Task: estimate the MACE-MPA-0 (machine-learned potential) result for Al2NiPt (No. 31) (biaxially strained by +1% in the (100) plane).
Answer: ΔE vs. the undeformed cell 1.274 meV per atom and average of the two in-plane principal stresses (tension taken as positive) 1.403 GPa